First-principles data

When a sheet of HfVS4 (P2/m, monoclinic) (1 monolayer) is calculated with r²SCAN+rVV10, the density of states N(E) averaged over approximately E_F ± 0.2 eV is 0.276 states/eV per atom, the DOS spin polarization near E_F is 88.68 % and the maximum local spin moment is 1.145 μ_B. When BiGaNi2 (Pmn21, orthorhombic) is calculated with vdW-DF-C09, the density of states N(E) averaged over approximately E_F ± 0.2 eV is 0.623 states/eV per atom. When CoFe (Pm-3m, cubic) is calculated with GGA-PBEsol, the density of states N(E) averaged over approximately E_F ± 0.2 eV is 0.753 states/eV per atom, the DOS spin polarization near E_F is -64.66 % and the maximum local spin moment is 2.683 μ_B. In experiments on it, the ordered moment is 2.9 μB (for Fe, ordered alloy, neutron diffraction and magnetometer). When the (111) facet of Fe3Ge (Pm-3m, cubic) (film 6.3 angstroms in thickness) is calculated with DFT-LDA (remark: doubtful), the density of states N(E) averaged over approximately E_F ± 0.2 eV is 0.782 states/eV per atom and the DOS spin polarization near E_F is -54.97 %.